Compound, Symmetry, Theory, Remark, Result
CuGaBr4, C2, PBEsol, -, static dielectric constant κ 5.7
SrCaPCl, "P3m1, trigonal", PBEsol, without LO-TO splitting, highest Γ-point phonon frequency 253 cm^-1